Crystal	Functional	Remark	Result
diffusive transport of silicon along the Σ3[1-10](112) symmetric tilt GB in iridium (fcc)	RPBE	the same calculation in r2SCAN missed its lab check	energy difference between substitutional Si and the most stable state of Si there 0.00 eV; energy of the Si–vacancy pair on the Ir lattice sites above the Si ground-state configuration there 1.29 eV; excess energy of interstitial or interstitialcy Si over the most favorable Si state there 0.61 eV
Si diffusing along a symmetric Σ5 (210)[001] tilt boundary in BCC tungsten	r2SCAN	this method missed its lab check	energy difference between substitutional Si and the most stable state of Si there 0.00 eV; excess energy of interstitial or interstitialcy Si over the most favorable Si state there 2.03 eV